Relaxed structures from a DFT study of Pt on Si's site next to interstitial F in Si (Fd-3m)

They can include metastable forms and reference structures, such as a clean host or a free molecule. Learned potentials proposed many of the starting structures, and made any amorphous part.

A periodic cell (FPtSi255, charge +1), relaxed in r2SCAN:
257
Lattice="-10.8885 10.8885 10.8885 10.8885 -10.8885 10.8885 10.8885 10.8885 -10.8885" pbc="T T T"
Si 10.885 8.173 -8.173
Si 8.166 10.891 -8.161
Si 9.522 6.817 -6.817
Si 14.932 6.779 -6.779
Si 6.803 9.529 -6.804
Si 12.242 9.531 -6.806
Si 10.886 5.463 -5.463
Si 16.32 5.432 -5.432
Si 8.163 8.168 -5.444
Si 13.592 8.171 -5.436
Si 4.083 4.084 -4.084
Si 9.523 4.113 -4.113
Si 14.965 4.077 -4.077
Si 6.8 6.806 -4.085
Si 12.238 6.811 -4.081
Si 9.523 9.529 -4.083
Si 6.803 12.25 -4.083
Si 4.084 14.973 -4.083
Si 10.915 2.779 -2.779
Si 5.444 2.721 -2.721
Si 16.349 2.728 -2.727
Si 2.723 5.444 -2.723
Si 8.163 5.445 -2.724
Si 13.616 5.461 -2.727
Si 5.433 8.166 -2.732
Si 10.88 8.169 -2.718
Si 2.721 10.887 -2.723
Si 8.162 10.888 -2.723
Si 5.444 13.611 -2.723
Si 2.722 16.333 -2.723
Si 4.079 1.363 -1.362
Si 9.55 1.439 -1.439
Si 14.996 1.372 -1.371
Si 20.414 1.355 -1.354
Si 1.361 4.084 -1.36
Si 6.806 4.078 -1.36
Si 12.259 4.108 -1.371
Si 4.083 6.804 -1.362
Si 9.521 6.807 -1.361
Si 1.363 9.528 -1.359
Si 6.798 9.526 -1.368
Si 12.242 9.526 -1.354
Si 4.084 12.248 -1.362
Si 9.527 12.247 -1.363
Si 11.084 0.196 -0.196
Si 0 -0.002 0.002
Si 5.436 -0.001 0.001
Si 16.339 0.002 -0.002
Si 2.723 2.722 0.001
Si 8.185 2.72 -0.006
Si 13.667 2.779 -0.027
Si 0.002 5.442 0.004
Si 5.447 5.441 -0.001
Si 10.89 5.451 -0.002
Si 2.723 8.163 0
Si 8.161 8.166 -0.002
Si 5.442 10.885 -0.002
Si 2.709 13.598 -0.005
Si 8.165 13.605 -0.001
Si 5.401 16.29 -0.02
Si 2.716 19.054 -0.001
F 10.144 -0.743 0.742
Si 6.841 1.318 1.343
Si 12.327 1.439 1.338
Si 4.073 -1.36 1.36
Si 14.976 -1.357 1.357
Si 20.412 -1.359 1.359
Si 1.358 1.364 1.361
Si 17.694 1.361 1.367
Si -1.36 4.083 1.365
Si 4.098 4.068 1.359
Si 9.531 4.089 1.357
Si 15.001 4.113 1.365
Si 1.368 6.798 1.363
Si 6.804 6.804 1.36
Si 12.249 6.807 1.367
Si -1.359 9.53 1.364
Si 4.083 9.524 1.36
Si 9.529 9.524 1.359
Si 1.354 12.243 1.363
Si 6.806 12.243 1.358
Si 4.061 14.95 1.368
Si 1.354 17.695 1.358
Pt 8.524 -2.364 2.365
Si 5.38 -2.746 2.746
Si 16.333 -2.719 2.719
Si 2.716 0.002 2.723
Si 13.608 0.007 2.703
Si -0.001 2.723 2.726
Si 5.472 2.699 2.717
Si 10.895 2.72 2.703
Si 16.333 2.724 2.725
Si -2.721 5.445 2.725
Si 2.732 5.433 2.723
Si 8.169 5.445 2.719
Si 13.612 5.445 2.725
Si 0.001 8.161 2.723
Si 5.444 8.164 2.721
Si 10.89 8.166 2.727
Si 2.718 10.881 2.719
Si 8.172 10.886 2.716
Si -0.008 13.607 2.719
Si 5.435 13.593 2.718
Si 2.703 16.324 2.718
Si 10.824 -2.777 2.777
Si 8.111 -0.064 2.778
Si 12.206 -1.342 4.047
Si 9.546 1.318 4.047
Si 14.965 -4.076 4.076
Si -1.363 1.368 4.09
Si 4.082 1.363 4.075
Si 14.966 1.36 4.082
Si -4.083 4.086 4.088
Si 1.361 4.084 4.085
Si 6.812 4.077 4.076
Si 12.248 4.078 4.082
Si -1.36 6.804 4.085
Si 4.085 6.8 4.082
Si 9.528 6.804 4.084
Si -4.085 9.529 4.085
Si 1.36 9.522 4.082
Si 6.816 9.523 4.072
Si -1.367 12.249 4.082
Si 4.08 12.238 4.078
Si 9.531 12.243 4.082
Si 6.778 14.933 4.11
Si 1.349 14.969 4.078
Si 9.488 -4.155 4.155
Si 6.732 -1.4 4.155
Si 16.326 -5.441 5.441
Si 13.587 -2.717 5.416
Si -0.004 0.002 5.446
Si 16.329 0.002 5.441
Si 2.722 2.724 5.445
Si 8.171 2.699 5.416
Si 13.609 2.721 5.444
Si 0.001 5.447 5.448
Si 5.447 5.438 5.441
Si 10.89 5.441 5.441
Si -2.72 8.169 5.444
Si 2.723 8.163 5.444
Si 8.167 8.164 5.444
Si -5.442 10.89 5.448
Si 0.002 10.891 5.438
Si 5.463 10.887 5.425
Si -2.725 13.612 5.444
Si 2.727 13.616 5.427
Si 10.908 -5.487 5.487
Si 8.142 -2.746 5.507
Si 5.401 0.021 5.487
Si 10.888 0 5.452
Si -2.723 2.733 5.456
Si -5.441 5.448 5.45
Si 8.171 13.593 5.453
Si 9.521 -6.827 6.827
Si 6.778 -4.109 6.843
Si 12.251 -4.075 6.806
Si 4.061 -1.367 6.827
Si 9.528 -1.36 6.815
Si 14.956 -1.359 6.79
Si 1.359 1.362 6.804
Si 6.813 1.363 6.806
Si 12.251 1.363 6.809
Si -1.36 4.098 6.821
Si 4.084 4.083 6.804
Si 9.529 4.068 6.79
Si -4.076 6.812 6.812
Si 1.359 6.807 6.811
Si 6.806 6.8 6.803
Si 12.25 6.804 6.805
Si -6.791 9.529 6.821
Si -1.357 9.532 6.8
Si 4.113 9.523 6.775
Si 9.528 9.524 6.805
Si -4.082 12.248 6.811
Si 6.81 12.238 6.808
Si 1.371 12.26 6.781
Si 2.778 10.916 8.11
Si 10.893 -8.179 8.179
Si 8.17 -5.453 8.184
Si 5.435 -2.717 8.184
Si 10.889 -2.723 8.172
Si 2.709 0.005 8.179
Si 8.165 0.001 8.172
Si -0.002 2.723 8.167
Si 5.444 2.724 8.166
Si 10.887 2.722 8.165
Si 2.721 5.445 8.167
Si 8.165 5.433 8.156
Si -2.718 5.473 8.19
Si -5.416 8.171 8.19
Si 0.006 8.186 8.168
Si 5.445 8.164 8.165
Si 10.888 8.163 8.165
Si -8.166 10.887 8.167
Si -2.703 10.895 8.168
Si 8.169 10.881 8.17
Si 1.438 9.551 9.45
Si 6.81 -6.808 9.539
Si 4.08 -4.077 9.539
Si 9.53 -4.082 9.534
Si 6.806 -1.358 9.534
Si 4.084 1.362 9.529
Si 9.527 1.363 9.53
Si -4.076 4.083 9.526
Si 1.362 4.08 9.526
Si 6.803 4.084 9.527
Si 12.248 4.084 9.527
Si -6.806 6.813 9.526
Si 4.078 6.807 9.529
Si 9.525 6.798 9.521
Si 6.806 9.522 9.528
Si 12.246 9.528 9.525
Si -1.343 6.841 9.571
Si -4.048 9.546 9.571
Si 8.169 -8.17 10.896
Si 5.463 -5.425 10.89
Si 2.718 -2.719 10.896
Si 8.172 -2.716 10.891
Si -0.003 0.001 10.891
Si 5.442 0.002 10.892
Si 10.886 -0.002 10.888
Si 2.721 2.723 10.89
Si 8.162 2.723 10.889
Si -0.001 5.437 10.889
Si 5.44 5.447 10.887
Si 10.884 5.442 10.886
Si 2.72 8.186 10.882
Si 8.166 8.161 10.887
Si -2.778 8.111 10.953
Si 1.363 1.359 12.249
Si -1.361 4.073 12.249
Si 4.067 4.098 12.248
Si 9.523 4.083 12.248
Si 1.318 6.841 12.231
Si 6.803 6.804 12.249
Si 6.816 -4.072 12.254
Si 4.083 -1.36 12.253
Si 6.798 1.368 12.251
Si -4.156 6.733 12.289
Si 5.444 -2.721 13.614
Si 2.723 0 13.614
Si 8.161 0.002 13.611
Si 0.001 2.716 13.611
Si 5.433 2.732 13.611
Si -2.747 5.38 13.635
Si 8.163 5.444 13.61
Si 2.698 5.473 13.606
Si 4.085 -4.082 14.977
Si 1.368 -1.363 14.979
Si 4.083 1.362 14.974
Si 1.362 4.083 14.964
Si 6.8 4.085 14.971
Si 2.732 -2.723 16.344
Si 0.002 -0.004 16.335
Si 2.723 2.723 16.333
Si 1.361 1.36 17.693

A periodic cell (FPtSi255, net moment 1 μB), relaxed in r2SCAN:
257
Lattice="-10.8885 10.8885 10.8885 10.8885 -10.8885 10.8885 10.8885 10.8885 -10.8885" pbc="T T T"
Si 6.808 9.529 -6.809
Si 12.234 9.526 -6.822
Si 9.523 12.251 -6.811
Si 8.168 8.163 -5.451
Si 13.587 8.161 -5.466
Si 10.881 10.886 -5.453
Si 5.443 5.447 -5.444
Si 5.451 10.889 -5.447
Si 4.081 4.086 -4.083
Si 6.811 6.804 -4.086
Si 12.243 6.803 -4.088
Si 4.095 9.527 -4.084
Si 9.525 9.525 -4.088
Si 6.807 12.254 -4.088
Si 4.083 14.968 -4.079
Si 16.335 2.729 -2.721
Si 8.171 5.438 -2.729
Si 13.601 5.437 -2.726
Si 2.724 5.454 -2.723
Si 5.455 8.163 -2.724
Si 10.884 8.164 -2.726
Si 2.736 10.866 -2.703
Si 8.168 10.89 -2.728
Si 5.448 13.609 -2.72
Si 2.712 16.311 -2.711
Si 14.972 1.367 -1.362
Si 1.36 4.098 -1.361
Si 6.819 4.071 -1.367
Si 12.245 4.077 -1.365
Si 4.112 6.787 -1.362
Si 9.528 6.8 -1.364
Si 14.955 6.799 -1.363
Si 6.812 9.528 -1.364
Si 12.24 9.524 -1.361
Si 4.09 12.247 -1.359
Si 9.524 12.242 -1.353
Si 4.081 17.684 -1.365
Si 1.392 9.528 -1.298
Si 1.356 14.938 -1.341
Si 10.888 0.008 0.001
Si 16.331 0.004 0.001
Si 2.723 2.726 -0.005
Si 8.174 2.714 -0.001
Si 13.613 2.728 0
Si 5.468 5.428 -0.003
Si 10.887 5.439 -0.002
Si -0.006 5.459 0.007
Si 2.774 8.155 -0.002
Si 8.171 8.165 -0.003
Si 13.598 8.162 0
Si 5.456 10.889 -0.001
Si 10.884 10.882 0.007
Si 2.735 13.591 0.023
Si 2.723 19.049 -0.004
Si 1.357 1.362 1.348
Si 1.468 6.727 1.349
Si 9.529 -1.357 1.362
Si 14.971 -1.356 1.365
Si 6.817 1.347 1.358
Si 12.254 1.365 1.364
Si 17.69 1.366 1.363
Si -1.358 4.084 1.358
Si 4.122 4.05 1.354
Si 9.532 4.077 1.362
Si 14.974 4.092 1.362
Si 6.818 6.8 1.359
Si 12.244 6.799 1.365
Si 4.113 9.52 1.369
Si 9.528 9.519 1.369
Si 1.39 12.187 1.36
Si 6.812 12.252 1.361
Si 4.095 14.973 1.362
Si 1.361 17.686 1.356
F -0.653 8.95 1.94
Si 5.445 -2.722 2.721
Si 10.883 -2.711 2.729
Si 16.333 -2.72 2.722
Si 2.708 -0.004 2.703
Si 8.171 -0.004 2.726
Si 13.612 0.005 2.728
Si 19.055 0.001 2.715
Si 0 2.72 2.717
Si 5.464 2.701 2.723
Si 10.891 2.72 2.727
Si 16.33 2.728 2.726
Si 2.785 5.387 2.743
Si 8.174 5.441 2.721
Si 13.607 5.441 2.728
Si 5.467 8.161 2.727
Si 10.886 8.157 2.732
Si 2.773 10.891 2.732
Si 8.171 10.892 2.724
Si 0.033 13.59 2.685
Si 5.454 13.613 2.725
Si 2.725 16.328 2.718
Si -0.005 19.048 2.711
Si 0.292 7.933 2.957
Si -1.347 12.26 4.046
Si 9.525 -4.076 4.089
Si 14.969 -4.078 4.084
Si 6.805 -1.363 4.084
Si 12.249 -1.355 4.092
Si 4.064 1.355 4.059
Si 9.531 1.358 4.088
Si 14.969 1.366 4.093
Si 1.369 4.064 4.085
Si 6.814 4.081 4.079
Si 12.251 4.076 4.095
Si -1.347 6.753 4.136
Si 4.112 6.797 4.091
Si 9.53 6.792 4.097
Si 6.818 9.53 4.089
Si 12.244 9.524 4.09
Si 4.112 12.251 4.101
Si 1.358 14.969 4.073
Si -1.363 17.688 4.076
Si 4.081 17.693 4.078
Si 1.468 9.54 4.162
Si 10.889 -5.437 5.448
Si 13.614 -2.718 5.449
Si 5.409 -0.005 5.411
Si -2.723 2.729 5.436
Si 2.721 2.709 5.445
Si 8.164 2.721 5.441
Si -2.712 8.185 5.427
Si 8.174 8.168 5.448
Si 13.607 8.161 5.448
Si -0.006 10.882 5.43
Si -2.717 13.603 5.43
Si 2.724 13.612 5.435
Si 0 16.329 5.437
Si 8.169 -2.714 5.456
Si 10.886 0 5.457
Si 13.6 2.711 5.466
Si 0.024 5.405 5.484
Si 5.459 5.436 5.452
Si 10.886 5.425 5.463
Si 2.785 8.145 5.502
Si 5.468 10.892 5.46
Si 9.529 -6.794 6.81
Si 6.801 -4.08 6.804
Si 12.247 -4.073 6.808
Si 4.043 -1.359 6.772
Si 9.524 -1.35 6.826
Si 12.245 1.341 6.839
Si 1.349 1.357 6.801
Si 6.746 1.378 6.751
Si -1.365 4.065 6.824
Si 4.07 4.089 6.8
Si 9.524 4.056 6.833
Si -4.081 6.814 6.789
Si 1.369 6.803 6.824
Si 6.814 6.809 6.807
Si 12.251 6.793 6.813
Si -1.358 9.53 6.804
Si 4.122 9.535 6.838
Si 9.532 9.527 6.812
Si -4.08 12.248 6.795
Si 1.36 12.249 6.791
Si 6.819 12.256 6.818
Si -1.36 14.967 6.794
Si 4.081 14.971 6.803
Si 5.379 -2.735 8.119
Si 8.074 0.017 8.098
Si 10.887 -8.157 8.173
Si 8.171 -5.429 8.175
Si 10.921 -2.685 8.187
Si 2.703 -0.003 8.159
Si -0.003 2.711 8.178
Si 5.422 2.732 8.156
Si 10.865 2.669 8.22
Si 2.721 5.444 8.18
Si 8.164 5.448 8.167
Si -2.723 5.453 8.16
Si -5.447 8.163 8.16
Si 0 8.171 8.169
Si 5.464 8.166 8.188
Si 10.891 8.162 8.168
Si -2.725 10.888 8.163
Si 2.723 10.894 8.163
Si 8.174 10.89 8.174
Si -5.442 13.609 8.16
Si -0.002 13.605 8.158
Si 6.701 -1.34 9.442
Si 9.529 -9.522 9.531
Si 6.808 -6.795 9.529
Si 9.541 -4.046 9.518
Si 4.051 1.376 9.513
Si 9.329 1.369 9.521
Si -4.081 4.089 9.523
Si 1.349 4.087 9.532
Si 6.745 4.139 9.511
Si -1.365 6.811 9.526
Si 4.064 6.83 9.533
Si 9.531 6.801 9.53
Si -9.523 9.525 9.524
Si -4.087 9.526 9.523
Si 1.357 9.541 9.526
Si 6.817 9.531 9.541
Si -1.36 12.246 9.523
Si -6.805 12.251 9.522
Pt 10.903 0.167 10.72
Si 8.08 -2.679 10.773
Si 8.163 -8.163 10.889
Si 5.45 -5.431 10.889
Si 5.401 0.016 10.872
Si -2.72 2.728 10.887
Si 2.703 2.73 10.891
Si 8.074 2.791 10.872
Si -5.438 5.447 10.888
Si 10.886 5.432 10.888
Si -0.008 5.453 10.891
Si 5.409 5.478 10.894
Si -2.722 8.173 10.888
Si 2.708 8.185 10.893
Si 8.171 8.163 10.893
Si -5.446 10.887 10.885
Si 9.2 -0.869 11.758
Si 6.812 -4.043 12.238
Si 4.064 -1.355 12.244
Si 6.701 1.447 12.229
Si 4.043 4.116 12.247
Si 9.523 4.063 12.238
Si -4.08 6.809 12.248
Si -6.806 9.524 12.244
Si 9.529 9.527 12.245
Si 1.352 1.362 12.253
Si -1.364 4.089 12.252
Si 1.346 6.823 12.251
Si 6.805 6.805 12.252
Si 8.176 -5.427 13.592
Si 5.433 -2.712 13.601
Si 2.71 0.001 13.615
Si 8.08 0.116 13.567
Si -0.004 2.726 13.613
Si 5.379 2.77 13.624
Si 8.169 5.433 13.603
Si -2.721 5.451 13.614
Si 2.698 5.466 13.616
Si 6.812 -1.349 14.932
Si 6.808 -6.788 14.963
Si 4.081 -4.081 14.969
Si -1.36 1.365 14.977
Si 4.066 1.364 14.978
Si -4.078 4.086 14.974
Si 1.354 4.088 14.974
Si 6.801 4.085 14.969
Si 5.44 -5.442 16.331
Si -0.001 0.002 16.338
Si 5.45 0 16.319
Si -2.717 2.729 16.339
Si 2.713 2.726 16.34
Si -5.445 5.444 16.33
Si 4.086 -1.362 17.685
Si 1.356 1.366 17.701
Si 2.725 0 19.05
Si 0 -0.001 21.769

A periodic cell (FPtSi255, charge -1), relaxed in r2SCAN:
257
Lattice="-10.8885 10.8885 10.8885 10.8885 -10.8885 10.8885 10.8885 10.8885 -10.8885" pbc="T T T"
Si 8.159 10.885 -8.157
Si 12.19 9.537 -6.864
Si 9.518 6.823 -6.8
Si 6.789 9.531 -6.787
Si 9.528 12.243 -6.796
Si 6.809 14.944 -6.79
Si 13.499 8.125 -5.555
Si 10.869 5.447 -5.44
Si 5.441 5.48 -5.409
Si 8.16 8.177 -5.428
Si 5.42 10.884 -5.414
Si 8.164 13.591 -5.427
Si 4.086 4.088 -4.074
Si 9.515 4.091 -4.072
Si 6.797 6.832 -4.051
Si 12.225 6.797 -4.085
Si 9.527 9.532 -4.07
Si 6.8 12.238 -4.065
Si 4.092 14.976 -4.08
Si 4.044 9.531 -4.042
Si 2.721 5.44 -2.707
Si 13.589 5.424 -2.73
Si 8.162 5.454 -2.708
Si 5.426 8.179 -2.692
Si 10.889 8.168 -2.712
Si 8.164 10.884 -2.702
Si 5.438 13.606 -2.713
Si 2.756 16.368 -2.724
Si 9.522 1.36 -1.362
Si 1.375 4.055 -1.357
Si 6.8 4.086 -1.356
Si 12.233 4.068 -1.361
Si 17.687 4.05 -1.367
Si 14.947 6.761 -1.351
Si 4.07 12.247 -1.351
Si 1.405 15.029 -1.358
Si 4.059 6.817 -1.338
Si 9.529 6.806 -1.349
Si 6.799 9.528 -1.339
Si 1.262 9.552 -1.252
Si 2.739 2.702 -0.002
Si 8.168 2.726 0.004
Si 13.58 2.688 -0.001
Si 19.056 2.704 0.002
Si 0.022 5.406 0.005
Si 5.432 5.444 0.007
Si 10.897 5.447 0.008
Si 16.287 5.368 -0.001
Si 2.681 8.167 0.029
Si 8.163 8.158 0.011
Si 5.432 10.886 0.012
Si 2.729 13.63 0
Si 0.008 16.357 -0.003
Si -0.104 11 0.126
Si 4.093 14.979 1.35
Si 4.095 -1.357 1.362
Si 9.518 -1.364 1.368
Si 14.962 -1.361 1.366
Si 12.227 1.341 1.369
Si 1.37 1.354 1.363
Si 6.809 1.364 1.368
Si 17.689 1.352 1.364
Si 14.935 4.031 1.363
Si -1.36 4.063 1.363
Si 4.076 4.079 1.369
Si 9.532 4.084 1.369
Si 1.312 6.816 1.393
Si 6.8 6.794 1.373
Si 12.272 6.812 1.361
Si 4.064 9.528 1.371
Si 9.534 9.524 1.353
Si 6.804 12.248 1.356
Si 1.373 12.289 1.385
Si -1.35 15.009 1.373
Si 1.366 17.712 1.353
Si -0.136 8.261 2.587
Si -2.597 10.999 2.619
Si 5.453 -2.72 2.723
Si 10.88 -2.716 2.736
Si 16.324 -2.716 2.731
Si 2.733 0 2.727
Si 8.166 0.002 2.734
Si 13.601 -0.005 2.733
Si 0.004 2.709 2.727
Si 5.444 2.721 2.73
Si 10.885 2.719 2.735
Si 16.328 2.707 2.729
Si -2.718 5.406 2.745
Si 2.703 5.444 2.718
Si 8.165 5.433 2.737
Si 13.623 5.441 2.723
Si 5.432 8.16 2.724
Si 10.901 8.173 2.714
Si 2.702 10.886 2.735
Si 8.166 10.878 2.708
Si 5.439 13.605 2.714
Si 0.017 13.655 2.74
Si 2.726 16.336 2.704
Si -2.726 16.357 2.731
Si -0.038 19.06 2.685
Si -1.33 6.816 4.035
Si 1.304 9.487 4.027
Si -3.975 9.552 3.985
Si 9.526 -4.076 4.106
Si 14.964 -4.076 4.095
Si 6.808 -1.362 4.095
Si 12.242 -1.359 4.103
Si 4.1 1.353 4.104
Si 9.527 1.357 4.104
Si 14.967 1.355 4.093
Si 1.366 4.072 4.089
Si 6.81 4.063 4.108
Si 12.254 4.086 4.087
Si 4.071 6.795 4.084
Si 9.533 6.816 4.072
Si 6.8 9.525 4.074
Si 4.076 12.245 4.079
Si 9.535 12.23 4.061
Si -1.338 12.289 4.096
Si -4.081 15.029 4.128
Si 1.371 15.001 4.094
Si 6.805 14.956 4.068
Si 4.08 17.686 4.059
Si -5.431 5.44 5.444
Si -0.005 5.444 5.426
Si 5.441 5.439 5.446
Si 10.888 5.459 5.432
Si -2.694 8.167 5.404
Si 2.692 8.168 5.415
Si 8.166 8.171 5.435
Si 0.012 10.886 5.425
Si 5.436 10.882 5.437
Si 2.719 13.61 5.442
Si 8.165 13.577 5.415
Si 5.435 16.312 5.423
Si 10.888 -5.448 5.457
Si 8.168 -2.707 5.473
Si 13.598 -2.724 5.463
Si 0.004 0 5.456
Si 5.445 -0.027 5.475
Si 10.882 -0.002 5.474
Si 2.729 2.715 5.452
Si 8.156 2.686 5.486
Si 13.615 2.723 5.452
Si -2.723 13.629 5.452
Si 3.931 -1.41 6.654
Si 6.814 -4.127 6.781
Si 12.242 -4.082 6.833
Si 1.381 1.353 6.823
Si 12.248 1.376 6.821
Si -1.354 4.079 6.799
Si 4.093 4.07 6.816
Si 9.524 4.107 6.791
Si -4.061 6.817 6.782
Si 1.361 6.795 6.794
Si 6.8 6.813 6.796
Si 12.26 6.812 6.798
Si -6.765 9.531 6.767
Si -1.352 9.528 6.787
Si 4.06 9.52 6.783
Si 9.531 9.528 6.797
Si -4.074 12.247 6.793
Si 1.356 12.245 6.799
Si 6.802 12.235 6.795
Si 4.081 14.961 6.804
Si 9.529 -1.353 6.861
Si 6.827 1.302 6.892
Si 5.215 -2.87 7.938
Si 8.165 -5.52 8.122
Si 10.95 2.827 8.145
Si -5.416 8.179 8.149
Si 5.426 8.172 8.149
Si -8.138 10.884 8.143
Si 10.88 -2.729 8.209
Si 2.752 -0.027 8.168
Si 13.55 -0.003 8.224
Si 0.007 2.721 8.167
Si 5.462 2.718 8.185
Si -2.716 5.444 8.155
Si 2.723 5.439 8.164
Si 8.164 5.463 8.158
Si 0.001 8.16 8.155
Si 10.896 8.172 8.159
Si -2.711 10.886 8.155
Si 2.714 10.882 8.159
Si 8.167 10.883 8.161
Si -5.436 13.606 8.161
Si -0.01 13.605 8.162
Si 5.438 13.59 8.161
Si 8.305 0.067 8.29
F 5.9 -1.553 8.623
Si 9.552 -4.212 9.467
Si 1.372 -1.362 9.531
Si 4.169 1.302 9.55
Si -1.355 1.364 9.532
Si 9.636 1.516 9.535
Si -4.079 4.086 9.523
Si 1.385 4.063 9.533
Si 6.807 4.113 9.53
Si -6.774 6.832 9.52
Si -1.35 6.794 9.523
Si 4.073 6.814 9.523
Si 9.529 6.818 9.519
Si -9.51 9.531 9.512
Si -4.062 9.528 9.522
Si 1.351 9.525 9.523
Si 6.788 9.528 9.511
Si -6.788 12.238 9.523
Si 4.072 12.235 9.525
Si 9.53 12.24 9.524
Si 7.554 -0.957 10.277
Si 8.09 -3.073 10.814
Si 2.75 -2.707 10.891
Si 0.01 0.002 10.889
Si -2.719 2.726 10.891
Si 2.763 2.686 10.879
Si 8.173 2.782 10.896
Si 0.014 5.433 10.888
Si -5.431 5.454 10.885
Si 5.435 5.463 10.887
Si -8.151 8.177 10.883
Si -2.712 8.158 10.886
Si 2.712 8.171 10.889
Si 8.146 8.17 10.869
Si -10.88 10.885 10.882
Si -5.426 10.884 10.887
Si -0.015 10.878 10.889
Si 5.438 10.883 10.89
Si 5.567 0.067 11.028
Pt 9.307 -1.378 12.03
Si 1.381 1.357 12.25
Si 4.068 4.107 12.247
Si 9.5 9.532 12.223
Si 6.743 -4.212 12.275
Si 4.138 -1.353 12.252
Si -1.354 4.084 12.255
Si -4.072 6.806 12.252
Si 1.349 6.816 12.256
Si 6.796 6.818 12.252
Si 6.812 1.516 12.359
Si 5.486 -2.729 13.603
Si 2.751 -0.002 13.605
Si 0.012 2.719 13.608
Si -2.715 5.447 13.62
Si 2.709 5.459 13.611
Si 5.422 2.827 13.673
Si 4.11 -4.082 14.965
Si 1.38 -1.359 14.965
Si 4.098 1.376 14.971
Si 1.364 4.086 14.977
Si 2.74 -2.724 16.321
Si 0.01 -0.005 16.324
Si 5.501 -0.003 16.273
Si 2.728 2.723 16.338
Si 1.37 1.355 17.69
Si -1.36 4.031 17.658
Si 0.006 2.707 19.051
